Calculated properties

[r2SCAN+rVV10+SOC] YGa₆ (space group No. 125), neutral Ga vacancy (VGa) (3-fold site), 28-atom cell: electronic DOS in a window of about ±0.4 eV centered on the Fermi energy = 0.258 states/eV per atom
[r2SCAN+D3(BJ)] Rb₂ZrBr₆ (space group No. 87), Cs substituting for Rb (CsRb), 1 in 8: substitution energy E_sub = -0.23 eV
[LDA] Cr₆AlP (space group No. 200), Se substituting for P (SeP), 1 in 4: electronic DOS in a window of about ±0.4 eV centered on the Fermi energy = 0.728 states/eV per atom
[HSE06] ordered Sc₀.₈₇₅In₀.₁₂₅N (space group No. 47): calculated maximum gap around the Fermi energy = 1.308 eV, calculated energy of the lowest unoccupied state relative to the highest occupied state = 1.308 eV
[optB86b-vdW] Ag2GaGeTe4 (space group I-4), neutral Ge-on-Ag antisite (site 1 of 2), 32-atom cell: electronic DOS in a window of about ±0.4 eV centered on the Fermi energy = 0.333 states/eV per atom
[r2SCAN] TaSi₂ (space group No. 151), Ca substituting for Ta (CaTa), 1 in 9: substitution energy E_sub = 2.93 eV
[HSE06] ordered Cd₀.₂₅Mg₀.₃₇₅Hg₀.₁₂₅Zn₀.₂₅S (space group No. 5) (remark: doubtful: it includes the strain energy of another functional's geometry): formation energy referenced to the C2 phases of CdHg₂ZnS₄ and CdMg₂ZnS₄ = -0.164 meV/atom
[HSEsol] Mg₃Y₃PtAgAl (space group No. 174): calculated band gap = 0.00 eV